DFT results

| formula | symmetry | functional | remark | energy of mixing from Ba2SrCaSe4 and Ba2SrCaS4 in the P2/m structure [meV/atom] |
|---|---|---|---|---|
| Ba<sub>2</sub>SrCaSe<sub>2</sub>S<sub>2</sub> | No. 10 | AM05 | doubtful: it includes the strain energy of another functional's geometry | 7.967 |